DFT results

With ωB97M-V/SMD//B3LYP-D4, we obtain for the second transition state of Ge-Si bond rupture in the wet etching of SiGe by aqueous HF<sub>2</sub>⁻ (cluster model GeH(GeH<sub>3</sub>)<sub>2</sub>-SiH<sub>3</sub>) (3 further explicit waters, etchant at 1 mol/L, direct path with no adduct; at this point: Ge-O forms and 2 H transfers) an IAO atomic charge at the Ge centre of 0.61 e, a partial charge on the leaving silicon from intrinsic atomic orbital analysis of -0.16 e and a Wiberg bond order of the Ge–O bond being formed of 0.10.